Simulation summary

## Sr₃Si₄P₆ [P2₁/m, #11], (011) surface, terminated by Sr over Sr and SiP₂
DFT-r2SCAN results
outward displacement of the outermost Sr atoms relative to the slab centre: -0.86 angstrom